Calculated properties

With DFT-r2SCAN, we obtain for NiO(OH) [Pmn21] a current spin polarization P (maximized over direction) of 0.0 %, a largest altermagnetic band splitting of 0.00 eV, an average AM spin splitting of 0.000 eV and an energy of the lowest non-altermagnetic order relative to the lowest altermagnetic order of -185.1 meV per magnetic atom.
Experiment gives MgCN2 (R-3m) a formation enthalpy of -0.661 eV/atom (298 K). Calculations on MgCN2 [C2/m, no. 12] with DFT-r2SCAN yield a heat of formation of -0.73 eV per atom.
With r2SCAN+rVV10, we obtain for RaNi2Sb2 [C2/m] a heat of formation of -0.54 eV per atom.
With r2SCAN+rVV10, we obtain for InKS2 [R-3m, no. 166] a magnetization M of 0.00 μB/atom.